Calculated properties

When a (11-20)-oriented film of RbTeF6 (about 8 Å thick (on the ordered crystal's own axes), with Cl for the outermost F) is calculated with DFT (LDA) (remark: doubtful: the average over energy may be far from the value at the Fermi level itself, and can even change the other way), the density of states N(E) averaged over approximately EF ± 0.2 eV is 0.675 states/eV per atom.
We ran DFT (LDA) on the TiRhCoSn (110) surface (space group F-43m) (8.7 Å film) (remark: not the ground state) and found that its density of states N(E) averaged over approximately EF ± 0.2 eV is 0.822 states/eV per atom and its largest on-site spin moment is 0.001 μ_B.
We ran DFT-r2SCAN on Ti5RhPd4 (space group P4/mmm) and found that its density of states N(E) averaged over approximately EF ± 0.2 eV is 1.198 states/eV per atom.
We ran DFT-r2SCAN on the (110) surface of Au4Ag3Al (space group P4/mmm) (4.2 Å film) (remark: doubtful) and found that its density of states N(E) averaged over approximately EF ± 0.2 eV is 0.348 states/eV per atom.
We ran N12 on the Y2RhSi2 (100) surface (space group P4/mbm) (9.7 Å film) and found that its density of states N(E) averaged over approximately EF ± 0.2 eV is 0.750 states/eV per atom.
We ran rVV10 on the UAsS (001) surface (space group P4/nmm) (7.9 Å film) and found that its density of states N(E) averaged over approximately EF ± 0.2 eV is 1.254 states/eV per atom, its DOS spin polarization near EF is 85.66 % and its largest on-site spin moment is 2.293 μ_B.
We ran DFT-PBEsol on the (0001) surface of V2WMo2 (space group R-3m) (8.9 Å film) and found that its density of states N(E) averaged over approximately EF ± 0.2 eV is 0.926 states/eV per atom.
We ran r2SCAN-L on the Ta3MnRu2 (110) surface (space group P4/mmm) (8.6 Å film) and found that its density of states N(E) averaged over approximately EF ± 0.2 eV is 0.769 states/eV per atom.
We ran v2-sregTM on Sc3ZnAl3Ge2 (space group P-62m) and found that its density of states N(E) averaged over approximately EF ± 0.2 eV is 0.491 states/eV per atom.
We ran DFT-PBEsol on the (010) surface of Y6N5F (space group C2/m) (5.2 Å film) and found that its density of states N(E) averaged over approximately EF ± 0.2 eV is 0.694 states/eV per atom.
We ran vdW-DF-cx on a (10-11)-oriented film of Ta7Cr6 (about 8 Å thick) and found that its density of states N(E) averaged over approximately EF ± 0.2 eV is 1.181 states/eV per atom.
We ran DFT-r2SCAN on the TaNbCN (11-20) surface (space group P3m1) (6.0 Å film) and found that its density of states N(E) averaged over approximately EF ± 0.2 eV is 0.574 states/eV per atom.
We ran HSE12s on the (100) surface of InAu5Sb2 (space group P21/m) (9.7 Å film) and found that its density of states N(E) averaged over approximately EF ± 0.2 eV is 0.342 states/eV per atom.
We ran DFT-r2SCAN on MnNi4Ge (space group C2/m) and found that its density of states N(E) averaged over approximately EF ± 0.2 eV is 0.654 states/eV per atom, its DOS spin polarization near EF is -26.21 % and its largest on-site spin moment is 3.548 μ_B.
When the YAsO (100) surface (space group Imm2) (9.8 Å film) is calculated with DFT-r2SCAN (remark: doubtful: the cell's symmetry or starting geometry may have kept it from a lower structure), the density of states N(E) averaged over approximately EF ± 0.2 eV is 0.378 states/eV per atom.
We ran DFT-PBEsol on CaPtP (space group P63/mmc) and found that its density of states N(E) averaged over approximately EF ± 0.2 eV is 0.490 states/eV per atom, its VRH shear modulus G is 38.98 GPa, its E_Hill is 103.6 GPa, its C11 is 212.6 GPa, its C12 is 141.0 GPa and its C13 is 49.11 GPa.